Compound; Case; Method; Remark; Result
amorphous Ga2O3; reaction Ga-O + H2O → Ga-OH + H-O of one molecule with one Ga-O bond, at one 1.84 Å bond picked as typical, with the attacked Ga bonded to 5 O, and the leaving O to 3 Ga at angles of 99° and 129° to the bond, with the molecule beside it, before it reacts; r2SCAN+rVV10; "a learned potential made the glass; other bonds change too"; "distance from the attacked Ga to the leaving O 1.86 Å; distance from the attacked Ga to the molecule's O 2.57 Å; distance from the molecule's O to the transferred H 1.00 Å; distance from the leaving O to the transferred H 3.17 Å"
a-InGaZnO4; reaction Ga-O + H2 → Ga-H + H-O of one molecule with one Ga-O bond, at one 2.01 Å bond picked as typical, with the attacked Ga bonded to 5 O, and the leaving O to 2 Ga and 2 Zn at angles of 89°, 106° and 126° to the bond, with the molecule beside it, before it reacts; r2SCAN+rVV10; "a learned potential made the glass; other bonds change too"; "distance from the attacked Ga to the leaving O 3.26 Å; distance from the attacked Ga to the molecule's attacking H 2.20 Å; distance from the molecule's attacking H to the transferred H 0.75 Å; distance from the leaving O to the transferred H 2.07 Å"